First-principles data

[r²SCAN + Kubo-Greenwood on PBEsol geometries] cubic ruthenium monoaluminide in Pm-3m, randomly distributed substitutional P on Al sites, concentration 12% on the aluminum sublattice, 6.1 per 100 sites overall, frozen ions, orientationally averaged: residual resistivity ρ0 = 10.2 μΩ cm, residual resistivity per unit defect concentration = 1.7 μΩ cm per % of sites